First-principles data

* ZnNiSi2O6 (C2/c), (010) surface: r2SCAN meta-GGA surface energy 0.94 J/m2
* Al1 Fe1 Mn1 (Pmmm): r2SCAN meta-GGA mean surface energy of the equilibrium shape 1.80 J/m², flatness of the equilibrium shape 1.02, elongation of the equilibrium shape 1.04, sphericity of the equilibrium shape 0.93, formation energy of a 5 nm particle 0.052 eV per atom
* HfZn (Pm-3m), (110) surface: r2SCAN meta-GGA (remark: on (110), next to Hf and Zn) barrier to splitting adsorbed N2 in r2SCAN 0.70 eV
* Mg2 O6 Sb1 Sc1 (R3): r2SCAN meta-GGA bulk modulus 172 GPa
* Cd3 Pd5 (Cmmm): r2SCAN meta-GGA shear modulus 40 GPa, Young's modulus 109 GPa
* Be1 K2 Sn1 Te4 (I-42m): r²SCAN+rVV10 density 4.69 g/cm³, energy above competing phases 26 meV/atom, cohesive energy 3.10 eV/atom
* B1 Ir6 Zr2 (Fm-3m), (111) facet: RPBE adsorption energy of H by RPBE -0.636 eV
* B2 O6 Pb3 (C2/m): G0W0 with spin-orbit coupling calculated band gap 4.17 eV
* Ga1 La1 O1 Se2 (Pca2_1): HSE06 hybrid DFT calculated band gap 2.61 eV
* Ba1 Bi2 O4 (C2/m): r2SCAN meta-GGA energy of the cheapest swap of two unlike atoms 1.25 eV
* Au3 In3 Pd2 (P-62m): RPBE (remark: on (11−21)) double layer's capacitance in RPBE 17.2 μF/cm², potential of zero charge in RPBE -0.38 V
* Hg4 S1 Se2 Te1 (I-42m): r²SCAN+rVV10 net magnetic moment 0.00 μB/atom
* Cs2NbF6 (P-3m1): harmonic phonons (r²SCAN, with PBEsol+U's Born charges) lowest optical phonon at Γ (negative if imaginary) by r2SCAN 60 cm⁻¹, highest phonon at Γ without the LO shift by r2SCAN 580 cm⁻¹, lowest phonon among the waves that double the cell (negative if imaginary) by r2SCAN 40 cm⁻¹, most imaginary phonon (negative, or 0 if there is none) by r2SCAN 0 cm⁻¹, top of the phonon spectrum by r2SCAN 587 cm⁻¹, mean phonon frequency by r2SCAN 202 cm⁻¹
* Ir2 La2 Sn1 (C2/c): r²SCAN+rVV10 volume 23.4 Å³/atom
* Sc12Co5In (Immm): r2SCAN meta-GGA volume 19.5 Å³/atom
* Ta9VO25 (I-4), (110) surface: r2SCAN meta-GGA surface energy 1.13 J/m2